Computed values

When the titanium–ruthenium neutral-atom pair in isolation (lowest electronic state found, classical scattering, repulsive part of the potential, vs. center-of-mass energy) is calculated with scalar-relativistic LDA (remark: not checked against measurements), the momentum-transfer cross section (at 100 eV) is 3.48 Å², the momentum-transfer cross section (at 300 eV) is 2.32 Å², the momentum-transfer cross section (at 1000 eV) is 1.33 Å² and the momentum-transfer cross section (at 3000 eV) is 0.681 Å². When the fluorine–thallium neutral-atom pair in isolation (lowest electronic state found, classical scattering, repulsive part of the potential, vs. center-of-mass energy) is calculated with scalar-relativistic LDA (remark: not checked against measurements), the momentum-transfer cross section (at 100 eV) is 3.41 Å², the momentum-transfer cross section (at 300 eV) is 2.08 Å², the momentum-transfer cross section (at 1000 eV) is 1.08 Å² and the momentum-transfer cross section (at 3000 eV) is 0.526 Å². We ran scalar-relativistic ωB97M-V on the boron–sodium neutral-atom pair in isolation (lowest electronic state found, classical scattering, repulsive part of the potential, vs. center-of-mass energy) (remark: not checked against measurements) and found that its momentum-transfer cross section (at 100 eV) is 1.43 Å², its momentum-transfer cross section (at 300 eV) is 0.721 Å², its momentum-transfer cross section (at 1000 eV) is 0.273 Å² and its momentum-transfer cross section (at 3000 eV) is 0.0877 Å². We ran scalar-relativistic ωB97M-V on the aluminum–zinc neutral-atom pair in isolation (lowest electronic state found, classical scattering, repulsive part of the potential, vs. center-of-mass energy) (remark: not checked against measurements) and found that its momentum-transfer cross section (at 100 eV) is 2.95 Å², its momentum-transfer cross section (at 300 eV) is 1.76 Å², its momentum-transfer cross section (at 1000 eV) is 0.863 Å² and its momentum-transfer cross section (at 3000 eV) is 0.398 Å². When the selenium–lanthanum neutral-atom pair in isolation (lowest electronic state found, classical scattering, repulsive part of the potential, vs. center-of-mass energy) is calculated with scalar-relativistic PBE0 (remark: not checked against measurements), the momentum-transfer cross section (at 100 eV) is 5.36 Å², the momentum-transfer cross section (at 300 eV) is 3.30 Å², the momentum-transfer cross section (at 1000 eV) is 1.79 Å² and the momentum-transfer cross section (at 3000 eV) is 0.942 Å². We ran scalar-relativistic r²SCAN on the technetium–silver neutral-atom pair in isolation (lowest electronic state found, classical scattering, repulsive part of the potential, vs. center-of-mass energy) (remark: not checked against measurements) and found that its momentum-transfer cross section (at 100 eV) is 4.85 Å², its momentum-transfer cross section (at 300 eV) is 3.12 Å², its momentum-transfer cross section (at 1000 eV) is 1.82 Å² and its momentum-transfer cross section (at 3000 eV) is 0.994 Å². When the selenium–lutetium neutral-atom pair in isolation (lowest electronic state found, classical scattering, repulsive part of the potential, vs. center-of-mass energy) is calculated with scalar-relativistic CCSD(T) (remark: not checked against measurements; less sure, as one determinant describes the pair poorly), the momentum-transfer cross section (at 100 eV) is 4.79 Å², the momentum-transfer cross section (at 300 eV) is 3.03 Å² and the momentum-transfer cross section (at 1000 eV) is 1.70 Å². We ran scalar-relativistic PBE0 on the titanium–lead neutral-atom pair in isolation (lowest electronic state found, classical scattering, repulsive part of the potential, vs. center-of-mass energy) (remark: not checked against measurements) and found that its momentum-transfer cross section (at 100 eV) is 4.95 Å², its momentum-transfer cross section (at 300 eV) is 3.02 Å², its momentum-transfer cross section (at 1000 eV) is 1.63 Å² and its momentum-transfer cross section (at 3000 eV) is 0.869 Å². We ran scalar-relativistic LDA on an isolated pair of neutral H and Ga atoms (lowest electronic state found, classical scattering by the repulsive part of the potential, by centre-of-mass energy) (remark: not checked against measurements) and found that its momentum-transfer cross section (at 100 eV) is 0.803 Å², its momentum-transfer cross section (at 300 eV) is 0.359 Å², its momentum-transfer cross section (at 1000 eV) is 0.130 Å² and its momentum-transfer cross section (at 3000 eV) is 0.0403 Å². When an isolated pair of neutral C and K atoms (lowest electronic state found, classical scattering by the repulsive part of the potential, by centre-of-mass energy) is calculated with scalar-relativistic r²SCAN (remark: not checked against measurements), the momentum-transfer cross section (at 100 eV) is 2.05 Å², the momentum-transfer cross section (at 300 eV) is 1.12 Å², the momentum-transfer cross section (at 1000 eV) is 0.451 Å² and the momentum-transfer cross section (at 3000 eV) is 0.174 Å². When the nitrogen–niobium neutral-atom pair in isolation (lowest electronic state found, classical scattering, repulsive part of the potential, vs. center-of-mass energy) is calculated with scalar-relativistic LDA (remark: not checked against measurements), the momentum-transfer cross section (at 100 eV) is 2.42 Å², the momentum-transfer cross section (at 300 eV) is 1.51 Å², the momentum-transfer cross section (at 1000 eV) is 0.732 Å² and the momentum-transfer cross section (at 3000 eV) is 0.325 Å². We ran scalar-relativistic MP2 on the neon–cadmium neutral-atom pair in isolation (lowest electronic state found, classical scattering, repulsive part of the potential, vs. center-of-mass energy) (remark: not checked against measurements) and found that its momentum-transfer cross section (at 100 eV) is 3.44 Å², its momentum-transfer cross section (at 300 eV) is 1.99 Å², its momentum-transfer cross section (at 1000 eV) is 0.980 Å² and its momentum-transfer cross section (at 3000 eV) is 0.459 Å². We ran scalar-relativistic LDA on an isolated pair of neutral P and Sn atoms (lowest electronic state found, classical scattering by the repulsive part of the potential, by centre-of-mass energy) (remark: not checked against measurements) and found that its momentum-transfer cross section (at 100 eV) is 3.95 Å², its momentum-transfer cross section (at 300 eV) is 2.40 Å², its momentum-transfer cross section (at 1000 eV) is 1.26 Å² and its momentum-transfer cross section (at 3000 eV) is 0.605 Å². When the aluminum–gallium neutral-atom pair in isolation (lowest electronic state found, classical scattering, repulsive part of the potential, vs. center-of-mass energy) is calculated with scalar-relativistic LDA (remark: not checked against measurements), the momentum-transfer cross section (at 100 eV) is 3.00 Å², the momentum-transfer cross section (at 300 eV) is 1.77 Å², the momentum-transfer cross section (at 1000 eV) is 0.879 Å² and the momentum-transfer cross section (at 3000 eV) is 0.405 Å². We ran scalar-relativistic PBE0 on the chromium–iodine neutral-atom pair in isolation (lowest electronic state found, classical scattering, repulsive part of the potential, vs. center-of-mass energy) (remark: not checked against measurements) and found that its momentum-transfer cross section (at 100 eV) is 4.70 Å², its momentum-transfer cross section (at 300 eV) is 2.89 Å², its momentum-transfer cross section (at 1000 eV) is 1.49 Å² and its momentum-transfer cross section (at 3000 eV) is 0.778 Å². When an isolated pair of neutral Be and C atoms (lowest electronic state found, classical scattering by the repulsive part of the potential, by centre-of-mass energy) is calculated with scalar-relativistic ωB97M-V (remark: not checked against measurements), the momentum-transfer cross section (at 100 eV) is 0.903 Å², the momentum-transfer cross section (at 300 eV) is 0.384 Å², the momentum-transfer cross section (at 1000 eV) is 0.130 Å² and the momentum-transfer cross section (at 3000 eV) is 0.0365 Å².